Simulation summary

compound  symmetry  system  functional  DOS near EF (about ±0.2 eV) [states/eV per atom]
WInO4  Cmmm  -  DFT (r2SCAN)  0.183
Nb3Co2Cu  P-3m1  +2% uniaxial strain along [11-20]  DFT-LDA  0.885